{"compound": "phosphorus-substituted Al0.67Sc0.33N in the wurtzite structure at an anion-site concentration of 4.17%", "system": "stress-free, one Al32Sc16P2N46 SQS, most favourable unconstrained ferroelectric reversal path identified in a cell of 48 f.u.", "method": "r2SCAN+rVV10", "volume per cation site (at the transition state) [Å³]": 24.11, "c/a ratio (at the transition state)": 1.558, "calculated band gap (at the transition state) [eV]": 2.62}
{"compound": "Hf0.5Zr0.5O2 (polar orthorhombic Pca2₁) doped with Sr on 3.12% of the cation sublattice and charge-balanced by vacancies on 1.56% of O sites", "system": "(111) epitaxial film, biaxial strain of +1%, alloy modelled by one Zr16Hf15SrO63 SQS, spatially uniform switching via a tetragonal structure", "method": "r2SCAN+rVV10", "volume per cation site (at the transition state) [Å³]": 33.92, "calculated band gap (at the transition state) [eV]": 4.35}
{"compound": "HfO2 (orthorhombic, Pca21, polar) with 6.25% of the anions replaced by S", "system": "unstrained Hf32O60S4 supercell", "method": "r2SCAN+rVV10", "volume per cation site [Å³]": 34.14, "mean polar displacement of the anions from their fluorite sites [Å]": 0.352}
{"compound": "HfO2 (polar orthorhombic Pca2₁) doped with Be on 3.12% of the cation sublattice and charge-balanced by vacancies on 1.56% of O sites", "system": "(111) thin film, in-plane biaxial strain +2%, one Hf31BeO63 quasirandom supercell, homogeneous ferroelectric switching along the Pbcm path in which O²⁻ penetrates the cation planes", "method": "r2SCAN+rVV10", "volume per cation site (at the transition state) [Å³]": 33.23, "calculated band gap (at the transition state) [eV]": 3.78}
{"compound": "HfO2 (polar orthorhombic Pca2₁) doped with Ag on 6.25% of the cation sublattice and charge-balanced by vacancies on 4.69% of O sites", "system": "stress-free, single Hf30Ag2O61 special quasirandom structure, collective polarization reversal through the nonpolar tetragonal intermediate", "method": "r2SCAN+rVV10", "remark": "the tetragonal structure is no minimum here, so the path may pass by others", "volume per cation site (at the transition state) [Å³]": 33.25, "calculated band gap (at the transition state) [eV]": 3.19}
{"compound": "ZrO2 (polar orthorhombic Pca2₁) doped with Ba on 6.25% of the cation sublattice and charge-balanced by vacancies on 3.12% of O sites", "system": "(111) thin film, in-plane biaxial strain +2%, one Zr30Ba2O62 quasirandom supercell, homogeneous ferroelectric switching along the Pbcm path in which O²⁻ penetrates the cation planes", "method": "r2SCAN+rVV10", "remark": "the polar phase is strongly distorted", "volume per cation site (at the transition state) [Å³]": 34.88, "calculated band gap (at the transition state) [eV]": 3.80}
{"compound": "orthorhombic antipolar ZrO2 (space group No. 61, Pbca) containing titanium on 12.5% of its cation sites", "system": "coherent with the (001) plane of the polar phase at -2% biaxial strain, in its own most stable orientation, one SQS supercell (Zr28Ti4O64)", "method": "r2SCAN+rVV10", "volume per cation site [Å³]": 33.08, "mean in-plane stress (positive if tensile) [GPa]": 1.5}
{"compound": "orthorhombic antipolar Hf0.75Zr0.25O2 (space group No. 61, Pbca) containing germanium on 3.12% of its cation sites", "system": "zero stress, one Hf23Zr8GeO64 special quasirandom structure (SQS)", "method": "r2SCAN+rVV10", "volume per cation site [Å³]": 32.90}